| Compound | System | Theory | Remark | Result |
|---|---|---|---|---|
| Ge–Ge scission by F⁻ in aqueous media (germanium modeled as the GeH2(GeH3)–GeH3 cluster) | 4 further explicit waters, etchant at 1 mol/L, direct path with no adduct | ωB97M-V/SMD//B3LYP-D4 | this method missed its lab check | Eel(reactant complex) − Eel(separated reactants) -24.5 kJ/mol; electronic energy of the first intermediate relative to the separated reactants (with the bond broken and a new group on the center) 73.3 kJ/mol; E_elec rel. to isolated reactants (2nd intermediate, bond broken, new group on centre) 77.6 kJ/mol; electronic energy of the third transition state (hydrogen transfer) with respect to the separated reactants 110.9 kJ/mol; electronic energy of the product complex relative to the isolated reactants 20.4 kJ/mol |
| amorphous In-Ga-Zn oxide (In:Ga:Zn = 5:1:3) | O atom (neighbours Ga at 1.85 Å (which has 4 O), In at 2.15 Å (6 O), In at 2.20 Å (5 O)), defect-free, quenched sample 5, 1 eV broadening, energy scale calibrated to ZnO's measured peak | r2SCAN with a full core hole | such values missed their lab check; a learned potential made the glass | O K-edge XANES onset energy at σ = 0.25 Mb 531.68 eV; E_centroid (O K-edge XAS, 528–548 eV) 538.20 eV; O K-edge XAS peak position (1st of 2 peaks) 533.7 eV; hν at the 2nd of 2 O K-edge absorption maxima 536.8 eV |
| gaseous HfCl(OMe)2 | name: chlorodimethoxohafnium | binary-encounter-Bethe (BEB) theory on G0W0 levels//ωB97X-D3(BJ) | not checked against measurements | σ_ion (total, electron impact, 8 eV) 0.261 Å²; σ_ion (total, electron impact, 10 eV) 0.656 Å²; σ_ion (total, electron impact, 12 eV) 1.33 Å²; σ_ion (total, electron impact, 15 eV) 3.47 Å²; σ_ion (total, electron impact, 20 eV) 7.34 Å²; σ_ion (total, electron impact, 30 eV) 12.7 Å² |
| transition state of the gas-phase protolysis NbCp(CO)4 + HCOOH → Nb(HCOO)(CO)4 + CpH | singlet path | ωB97X-D3(BJ) | - | imaginary frequency ν‡ (absolute value) 1388 1/cm; Hirshfeld charge of the first reactant fragment 0.14 e |